ZnO, Mg substitutional on Zn adjacent to a Zn vacancy defect (Mg_Zn–Vac_Zn), charge -1, spin 1/2, about Cs symmetry, nucleus: Zn with 4 O at 1.92 to 2.01 Å, 2.01 Å from the atom with the most spin
functional: r2SCAN on HSE06 geometries
remark: the isotropic part lacks core polarization
isotropic ⁶⁷Zn hyperfine coupling a: -17.4 MHz
axial ⁶⁷Zn hyperfine coupling b (A∥ = a + 2b): 2.71 MHz

InGaZnO₄ (No. 10), Si substitutional on Ga adjacent to a Ga vacancy defect (Si_Ga–Vac_Ga), Ga and Zn ordered in rows, charge -1, spin 1/2, about C1 symmetry, nucleus: Zn with 4 O at 1.97 to 2.00 Å, 2.0 Å from the atom with the most spin
functional: r2SCAN on HSE06 geometries
remark: this charge is never the stable one; the isotropic part lacks core polarization
isotropic ⁶⁷Zn hyperfine coupling a: -16.9 MHz
axial ⁶⁷Zn hyperfine coupling b (A∥ = a + 2b): -2.14 MHz

Si, substitutional Ge adjacent to substitutional Zn (Ge_Si–Zn_Si), charge +1, spin 3/2, about C3v symmetry, nucleus: Zn with 3 Si at 2.44 to 2.45 Å and 1 Ge at 2.49 Å, part of the defect and with the most spin
functional: DD-PBE0 on HSE06 geometries
remark: the ground state is unsure; probably depends on the cell's size; sensitive to the k-mesh; the isotropic part lacks core polarization
isotropic ⁶⁷Zn hyperfine coupling a: -12.8 MHz
axial ⁶⁷Zn hyperfine coupling b (A∥ = a + 2b): 0.00 MHz

sinoite (Si₂N₂O), Zn substitutional on Si (Zn_Si), charge +1, spin 3/2, about C1 symmetry, nucleus: Zn with 1 O at 1.81 Å and 3 N at 1.92 to 1.97 Å, part of the defect, 1.97 Å from the atom with the most spin
functional: PBEsol on HSE06 geometries
remark: not fully relaxed; the isotropic part lacks core polarization
isotropic ⁶⁷Zn hyperfine coupling a: -15.0 MHz
axial ⁶⁷Zn hyperfine coupling b (A∥ = a + 2b): 2.88 MHz

alpha-Al₂O₃ (No. 167), Zn substitutional on Al (Zn_Al), charge +1, spin 1, about C3 symmetry, nucleus: Zn with 6 O at 1.93 to 2.08 Å, part of the defect, 2.08 Å from the atom with the most spin
functional: PBEsol on HSE06 geometries
remark: the isotropic part lacks core polarization
isotropic ⁶⁷Zn hyperfine coupling a: -27.6 MHz
axial ⁶⁷Zn hyperfine coupling b (A∥ = a + 2b): -0.41 MHz